First-principles data

coincidence interface of B20 CoSi(001) with O-terminated α-quartz SiO2(0001), 8:7 surface unit cells, twist angle 0°, in-plane strain in SiO₂ of 2.9% and 1.8% / r²SCAN (remark: not checked against measurements; an idealized interface; a lower structure may exist; the partner has distorted; the bare oxygen-rich face may have a lower form; the interface was relaxed in a higher electronic state; its electronic or magnetic state is unsure) / work of cleaving inside the CoSi, leaving its interfacial layer attached: 3.19 J/m²
coincidence interface of B20 CoSi(001) with Ti-terminated TiN(111), 6:15 surface unit cells, twist angle 0°, in-plane strain in TiN of 1.5% and -2.4% / r²SCAN (remark: not checked against measurements; an idealized interface; the interface was relaxed in a higher electronic state; its electronic or magnetic state is unsure) / work of cleaving inside the CoSi, leaving its interfacial layer attached: 3.14 J/m²